First-principles data

BaIn$_{2}$O$_{4}$ in P2$_{1}$/c, no. 14, (100) facet, terminated by O over BaIn, from the bulk band edges by DFT (r2SCAN) → electron affinity 3.57 eV
BaLa$_{2}$CoS$_{5}$ in I4/mcm, no. 140, (001) facet, terminated by a half layer of S over La$_{2}$S, from the bulk band edges by DFT (r2SCAN) → electron affinity 4.73 eV
ScCrN$_{2}$ in R-3m, no. 166, (10-14) facet, terminated by ScCrN$_{2}$ over ScCrN$_{2}$, from the bulk band edges by hybrid DFT (HSE06) → electron affinity 2.03 eV
YAsP$_{4}$ in P2$_{1}$/m, no. 11, (010) facet, terminated by a half layer of YAs over P, from the bulk band edges by hybrid DFT (HSE06) → electron affinity 4.58 eV
CaMg$_{2}$N$_{2}$ (calcium magnesium nitride) in P-3m1, no. 164, (10-12) facet, terminated by N over Mg, from the bulk band edges by DFT (r2SCAN) → electron affinity 1.21 eV
MgHgS$_{2}$ in P3m1, no. 156, (10-10) facet, terminated by HgS over MgS, from the bulk band edges by hybrid DFT (HSE06) → electron affinity 4.87 eV
CuZn2GaS4 in I-42m, (110) surface, ending in Zn2S2 over CuGaS2, from the bulk band edges by hybrid DFT (HSE06) → electron affinity 3.67 eV
RbMg(CO$_{3}$)F in P-62m, no. 189, (10-10) facet, terminated by O over Rb, from the bulk band edges by DFT (r2SCAN) → electron affinity 0.93 eV
pyrite-type manganese diselenide, (100) facet, terminated by Se over Mn, from the bulk band edges by hybrid DFT (HSE06) → electron affinity 3.75 eV
BaHfV$_{2}$O$_{8}$ in P-3m1, no. 164, (0001) facet, terminated by a half layer of Ba over O, from the bulk band edges by DFT (r2SCAN) → electron affinity 2.34 eV
half-Heusler HfPdSn in F-43m, no. 216, (111) facet, terminated by Sn over Pd, from the bulk band edges by DFT (r2SCAN) → electron affinity 3.86 eV
Mg2Cd3TeS4 in I-4m2, (100) surface, ending in Mg2Cd3TeS4 over Mg2Cd3TeS4, from the bulk band edges by hybrid DFT (HSE06) → electron affinity 3.94 eV
LaSb$_{3}$O$_{9}$ in Cmcm, no. 63, (001) facet, terminated by a half layer of LaO over O, from the bulk band edges by hybrid DFT (HSE06) → electron affinity 2.71 eV
Sb$_{4}$Se$_{3}$S$_{3}$ in Pmc2$_{1}$, no. 26, (010) facet, terminated by S over Sb, S, Se and Sb, from the bulk band edges by hybrid DFT (HSE06) → electron affinity 4.88 eV
Ce$_{2}$NCl$_{3}$ in Ibam, no. 72, (010) facet, terminated by Cl over Ce, from the bulk band edges by r²SCAN+U → electron affinity 3.16 eV
Sr$_{2}$RuO$_{5}$ in Pnma, no. 62, (100) facet, terminated by 2 O over Sr (out of SrRu), O, Ru (out of SrRu) and SrO, from the bulk band edges by DFT (r2SCAN) → electron affinity 4.35 eV